Within RPBE//rev-vdW-DF2, SiH$_{2}$Cl* → SiH$_{2}$* + Cl* on Co/Si-terminated CoSi$_{2}$(110) is found to have a forward activation barrier from the adsorbed reactant of 0.63 eV. Within r²SCAN ΔSCF, a Zn atom (neighbours O at 1.90, 1.98 and 1.98 Å; H at 1.76 Å; nearest metal Zn at 2.99 Å; 1.76 Å from the defect) at an O vacancy holding one H (charge -1; as H on metal; the missing O was bonded to 2 In and 2 Zn; nearest metals Zn at 1.9 Å, In at 1.9 Å, Zn at 2.3 Å, In at 2.6 Å and Zn at 3.7 Å) in In-Ga-Zn oxide (amorphous, 2:1:3 metal atomic ratio) (remark: not checked against measurements; a learned potential made the glass; it may ionize in a larger cell; metals trap two of the electrons, and in HSE06 such forms are almost never as stable as charge +1; without the cell's charged background, about 0.2 eV higher per unit of positive charge) is found to have a Zn 2p binding energy relative to the average for zinc in the defect-free film of 0.50 eV. Within r²SCAN+rVV10, a free-standing (011) film of 8 cation layers cut from polar orthorhombic (Pca21) ZrO2 (polar axis c, with 3 × (O replaced by 2 F) on each face per 38 Å² cell) (remark: the same calculation in HSE06 missed its lab check; the k-mesh can miss a band edge) is found to have an ionization energy from the bulk VBM at the positive polar surface of 8.17 eV and an ionization energy from the bulk VBM at the negative polar surface of 9.90 eV. Within r2SCAN, an O atom (bonded to 2 In, 1 Ga and 1 Zn; 3.94 Å from the defect) at an O vacancy (charge +2; the missing O was bonded to 1 In and 2 Ga; nearest metals In at 2.0 Å, Ga at 2.6 Å, Ga at 2.7 Å, Zn at 3.1 Å and Zn at 3.3 Å) in In-Ga-Zn oxide (amorphous, 2:1:1 metal atomic ratio) (remark: such values missed their lab check; a learned potential made the glass) is found to have a ¹⁷O NMR quadrupolar coupling parameter C_Q of 2.06 MHz and an EFG asymmetry parameter η of 0.82. O in an interstitial position in Au (Fm-3m) (p(O$_{2}$) = 1 bar, compound formation neglected) was studied in r²SCAN+rVV10 on rescaled r²SCAN geometries (remark: the same calculation in r2SCAN missed its lab check on heats of solution), where its log₁₀ c$_{eq}$ (dissolved O atoms per host atom, T = 100 °C) equals -20.0, its log₁₀ c$_{eq}$ (dissolved O atoms per host atom, T = 400 °C) equals -13.0 and its log₁₀ c$_{eq}$ (dissolved O atoms per host atom, T = 800 °C) equals -9.6. Within LAK ΔSCF on r²SCAN geometries, an O atom (neighbours Ga at 1.82 Å (which has 4 O), Zn at 1.90 Å (4 O), Ga at 1.92 Å (3 O); 3.29 Å from the defect) at an O vacancy holding one H (charge -1; as H on metal; the missing O was bonded to 1 In and 2 Ga; nearest metals Ga at 1.7 Å, In at 1.8 Å, Ga at 2.3 Å, Ga at 3.2 Å and Ga at 3.3 Å) in amorphous In-Ga-Zn oxide (In:Ga:Zn = 1:4:1) (remark: not checked against measurements; a learned potential made the glass; metals trap two of the electrons, and in HSE06 such forms are almost never as stable as charge +1; without the cell's charged background, about 0.2 eV higher per unit of positive charge) is found to have an O 1s binding energy relative to the average for oxygen in the defect-free film of -0.66 eV. amorphous InGaZnO4 was studied in r2SCAN (remark: a learned potential made the glass), where its share of linked metal-oxygen polyhedra that share a corner equals 80 %, its share of linked metal-oxygen polyhedra that share an edge equals 20 % and its share of linked metal-oxygen polyhedra that share a face equals 0 %. Within BEEF-vdW on rev-vdW-DF2 geometries, an ordered monolayer of the thiol C8H18S (R-SH → RS* + H*, R = octyl, H* on a surface anion) on bare monoclinic HfO2(-111) (4.58 molecules per nm², 2 per cell) (remark: this kind of calculation missed its lab check; such changes were mostly too negative; protons moved, so the layer isn't quite the equation's product) is found to have a work function change upon coating (vacuum level shift, no band bending) of -0.66 eV. An F atom (bonded to Hf; accepting an H bond from O; one of 3 alike) of intact adsorbed HfF4 on hydroxylated α-Al$_{2}$O$_{3}$ (0001) facet with bridge-bonded OH at a surface concentration of 15.3/nm² (coverage 0.73 × 10¹⁴ cm⁻²) was studied in r²SCAN+rVV10, where its length of the F–Hf bond equals 1.97 Å, its acceptor···H separation in the H bond accepted from O–H equals 1.74 Å and its vertical offset Δz from the highest non-H atom of the pre-adsorption surface equals 2.1 Å. Within HSE06 on r²SCAN+rVV10 geometries, layered hexagonal AlN doped with 8.33 cat% Ga, held flat (zero stress, one Al$_{44}$Ga$_{4}$N$_{48}$ special quasirandom structure (SQS)) (remark: this method missed its lab check) is found to have a calculated E$_{g}$ (counting any defect levels) of 4.55 eV. OH(ads) on RuAl(100) with Al termination was studied in RPBE//rev-vdW-DF2 (remark: the same calculation in rev-vdW-DF2 missed its lab check), where its reaction energy of formation from gaseous H$_{2}$O and gaseous H$_{2}$ equals -1.06 eV. The band of the Si-Si stretch of Si bonded to three C and Si (mixed with the motion of the slab's own bonds; one mode per cell) at the reacting site after the step Si-H* + SiMe3(NMe2) → Si-SiMe3* + HNMe2 on Si$_{0.5}$Ge$_{0.5}$(100)-(2×1) at 1 ML H coverage (one H on each dimer atom) (computational cell 1.2 nm² in area) was studied in PBEsol (remark: not checked against measurements; one random arrangement of the alloy; the product may have lower forms; rough, from few k-points), where its infrared band strength per cell, summed over the two in-plane axes equals 9.4 km/mol. a V_O defect in the vicinity of the interface between HfO$_{2}$/SiO$_{2}$ and Si$_{0.75}$Ge$_{0.25}$(001) coherently strained to Si (2.6 Å into the amorphous SiO2 from interface 1, the upper (001) face of Si0.75Ge0.25 against SiO2, total charge 0, reaction: among the atoms of Si-Si + H2, a step that breaks H-H and forms Hf-O, Si-H and Si-H) was studied in HSE06 (remark: one path at one site in one model; a more direct path may be much lower; not checked against measurements), where its saddle-point energy relative to the neutral site and H$_{2}$ at infinite separation equals 1.80 eV. parallel-stacked bilayer BN (Ab Bc registry) (strain: +1% biaxial, stacking order: bottom → top, anions: uppercase) was studied in LDA (remark: not checked against measurements), where its VBM energy with the top-side vacuum level set to zero equals -6.019 eV and its conduction band minimum relative to the top vacuum level equals -1.750 eV. Within optB88-vdW//r²SCAN+rVV10, the reaction [I]* + Hf(NMe2)4 → NMe2* + [I]Hf(NMe2)3 (Hf(NMe2)4 = tetrakis(dimethylamido)hafnium) at a full inhibitor layer of iodoethane (bound by EtI → C2H4* + I* + ½ H2; 2.7 per nm²) on clean W(110) (1.48 nm² of surface per supercell) (remark: not checked against measurements) is found to have an energy of the adsorbed products relative to the separated reactants of -0.39 eV. Within PBEsol + non-self-consistent spin-orbit coupling on rescaled r²SCAN geometries, a free-standing 0.43 nm thick (0001) film of Ru (P6$_{3}$/mmc) (thickness 2 ML, temperature 300 K, current direction [11-20]) (remark: not checked against measurements) is found to have a conductance per unit width in the ballistic limit (Fermi energy shifted by -0.2 eV) of 9.72 G₀/nm, a conductance per unit width in the ballistic limit (Fermi energy shifted by -0.1 eV) of 9.40 G₀/nm, a conductance per unit width in the ballistic limit (Fermi energy shifted by +0.1 eV) of 9.24 G₀/nm and a conductance per unit width in the ballistic limit (Fermi energy shifted by +0.2 eV) of 11.9 G₀/nm. the gas-phase dissociative ionization e⁻ + TeMeCl → TeCl + CH3⁺ + 2 e⁻ was studied in PBE0-D3(BJ)//ωB97X-D3(BJ) (remark: not checked against measurements), where its thermodynamic energy threshold E$_{thr}$ at 0 K equals 12.21 eV. Al on the Si site paired with O in an interstitial position in beta-Si$_{3}$N$_{4}$ (q = +1, S = 1, approximate C1 symmetry) was studied in DD-PBE0 on HSE06 geometries, where its total net spin on aluminum atoms equals -0.01 electrons, its total net spin on nitrogen atoms equals 1.58 electrons, its total net spin on oxygen atoms equals 0.41 electrons and its total net spin on silicon atoms equals 0.01 electrons. Within scalar-relativistic Hartree-Fock, an isolated system of one neutral vanadium atom and one neutral mercury atom (lowest potential curve found, separated-atom asymptote set to zero) (remark: not checked against measurements) is found to have an energy relative to the separated atoms at R = 0.7 Å of 753.1 eV, an energy relative to the separated atoms at R = 0.8 Å of 444.1 eV, an energy relative to the separated atoms at R = 0.9 Å of 273.8 eV, an energy relative to the separated atoms at R = 1 Å of 174.9 eV, an energy relative to the separated atoms at R = 1.1 Å of 114.7 eV and an energy relative to the separated atoms at R = 1.2 Å of 77.21 eV. Within B2GP-PLYP-D3(BJ)//ωB97X-D3(BJ), the gas-phase ion-pair formation e⁻ + W(CO)5(OH2) → W(CO)5⁻ + H2O⁺ + e⁻ (remark: not checked against measurements) is found to have a thermodynamic energy threshold E$_{thr}$ at 0 K of 11.29 eV. Within HSE06 (partly with r²SCAN force constants) + T-matrix and Boltzmann transport, Ge on the Si site in 4H-SiC (P6$_{3}$mc) (4H polytype, hexagonal Si site, neutral charge state, defect concentration 1 × 10²⁰ cm⁻³, orientationally averaged) (remark: the same calculation in r2SCAN missed its lab check) is found to have a phononic thermal conductivity k$_{ph}$ at 200 K of 407 W/m·K, a phononic thermal conductivity k$_{ph}$ at 400 K of 170 W/m·K and a phononic thermal conductivity k$_{ph}$ at 600 K of 113 W/m·K. Within r²SCAN-D4//ωB97X-D3(BJ), the gas-phase dissociative electron attachment e⁻ + EtCpH → EtCp + H⁻ (parent molecule: 1-ethylcyclopentadiene) (remark: not checked against measurements) is found to have a thermodynamic energy threshold E$_{thr}$ at 0 K of 2.53 eV. Li$_{2}$ZnSi (P6$_{3}$/mmc) (r²SCAN geometry) was studied in LAK + Boltzmann transport with a constant mean free path (remark: the same calculation in r2SCAN missed its lab check; so anisotropic that a polycrystal's value can lie far from the mean), where its Hall carrier density at 295 K from the absolute value of the average Hall coefficient equals 0.930 ×10²² cm⁻³ and its Hall mobility at 295 K divided by the mean free path in nm equals 1.35 cm2/V·s. Within r2SCAN, interstitial C at the Σ23 (5 -14 3)/(-5 -13 6) asymmetric GB of bcc Mo, θ = 40.5° (rank 17 among 82 sites, lowest MLIP energy first, solute density 0.66 nm⁻²) is found to have a minimum C–Mo separation of 2.04 Å, a C solute Bader net charge of -1.45 e and a C solute Voronoi volume of 10.6 Å^3.